Formula	Symmetry	Method	Calculated absorption onset relative to the band gap [eV]	Lowest photon energy with direct absorption coefficient α_dir ≥ 10 μm⁻¹ [eV]	Direct optical absorption coefficient α at λ = 589 nm [per μm]	Limiting efficiency of a 0.5-micrometre-thick solar cell based on the direct absorption spectrum [%]
ordered Cd0.5Zn0.5S	#8	r²SCAN shifted to the HSE06 gap	0.07	3.80	0.00	10.3
BaThAs2	#166	r²SCAN+rVV10 shifted to the HSE06 gap	0.31	1.20	22	17.2
Cs2Tl3NpO6	#12	r²SCAN shifted to the HSE06 gap	0.86	4.10	0.00	2.8
C12H12ClN3O5	#2	r²SCAN+rVV10 shifted to the HSE06 gap	0.02	2.88	0.00	6.3
Na2CeSbTe4	#10	r²SCAN+rVV10 shifted to the HSE06 gap	1.47	3.04	0.26	5.7
Ba5Mo2O10	#9	r²SCAN+U shifted to the HSE06 gap	0.11	4.05	2.8	18.8
MnSnSbO6	#15	r²SCAN+U shifted to the HSE06 gap	0.25	2.80	0.00	11.6
Sr2P3	#14	r²SCAN+rVV10 shifted to the HSE06 gap	0.13	2.06	11	24.6
NaPbMgCl6	#163	r²SCAN+rVV10 shifted to the HSE06 gap	1.35	2.53	1.5	5.3
In2SnSe5	P1	r²SCAN+rVV10 shifted to the HSE06 gap	0.10	2.59	2.8	24.4
Ba2CeBr8	C2/m	r²SCAN+rVV10 shifted to the HSE06 gap	0.33	2.77	0.00	12.8
Sn2SeS	Pmc21	r²SCAN+rVV10 shifted to the HSE06 gap	0.58	1.95	26	16.8